Computed values

At the r2SCAN+SOC level, Ag substituting for Si in MgCu2SiSe4 in Pmn21 (1 in 4) (remark: doubtful: it includes the strain energy of another functional's geometry) shows a substitution energy of 2.4 eV. At the r2SCAN level, Ta substituting for Bi in skippenite (Bi2Se2Te) in R-3m (1 in 14) (remark: doubtful: it includes the strain energy of another functional's geometry) shows a substitution energy of 0.6 eV. At the PET-MAD-S 1.6 (machine-learned potential) level, an Ir-for-Al substitution (Ir_Al) in L12 titanium trialuminide (1 of 24 replaced) shows a substitution energy of -2.0 eV. At the r2SCAN level, Ta substituting for Zr (site 1 of 2) in HfZrMoN3 in P-6m2 (1 in 8) shows a substitution energy of 1.1 eV. According to TM, a Si-for-C substitution (Si_C) (next to 4 Hf, 1 Nb and 1 Ta) in tetragonal Hf₂TaNbC₄ in I4/mmm, No. 139 (1 of 16 replaced) has a substitution energy of 3.8 eV. According to HSE06, an In-for-Hg substitution (In_Hg) in monoclinic Ag₂HgGeS₃Se in Cm, No. 8 (1 of 4 replaced) (remark: doubtful) has a substitution energy of 0.0 eV. According to r2SCAN+rVV10+SOC, a P-for-Po substitution (P_Po) in trigonal Pb₂Bi₂S₃Po₂ in P3̄m1, No. 164 (1 of 8 replaced) (remark: doubtful: it includes the strain energy of another functional's geometry) has a substitution energy of 0.9 eV. According to HSE06+D3(BJ), a Ta-for-Zr substitution (Ta_Zr) (site 1 of 2) in trigonal Zr₂Pt₂Se₇Te in P3m1, No. 156 (1 of 6 replaced) (remark: doubtful: it includes the strain energy of another functional's geometry) has a substitution energy of 2.6 eV. At the r2SCAN-L level, Bi substituting for S (site 3 of 3) in CdZn3S3Te in Cm (1 in 12) (remark: doubtful: it includes the strain energy of another functional's geometry) shows a substitution energy of 2.7 eV. According to HSE06, a Cd-for-Cu substitution (Cd_Cu) in monoclinic Pt₂CuS₄ in P2/m, No. 10 (1 of 4 replaced) has a substitution energy of 0.3 eV. At the r2SCAN+SOC level, a Pb-for-Mo substitution (Pb_Mo) in monoclinic W₃Mo in C2/m, No. 12 (1 of 8 replaced) (remark: doubtful: it includes the strain energy of another functional's geometry) shows a substitution energy of 2.9 eV. At the PBEsol level, N substituting for O in LuAlB2O6 in R-3 (1 in 24) shows a substitution energy of 5.2 eV. At the HSE06 level, a vanadium-for-Ta substitution in tetragonal tantalum monoarsenide (TaAs) in I4₁md, No. 109 (1 of 18 replaced) (remark: doubtful: it includes the strain energy of another functional's geometry) shows a substitution energy of 0.5 eV. According to PET-OMat-S (machine-learned potential), an In-for-Ga substitution (In_Ga) in orthorhombic Mg₂Zn₃Ga₄ in Fmmm, No. 69 (1 of 16 replaced) has a substitution energy of 0.1 eV. At the r2SCAN level, a Bi-for-Te substitution (Bi_Te) (site 4 of 4) in rhombohedral HgZn₃Te₄ in R3m, No. 160 (1 of 16 replaced) shows a substitution energy of 1.9 eV. At the LDA level, a vanadium-for-Hf substitution in trigonal Hf₂TiS₂Se₄ in P3̄m1, No. 164 (1 of 8 replaced) (remark: doubtful: it includes the strain energy of another functional's geometry) shows a substitution energy of 2.2 eV.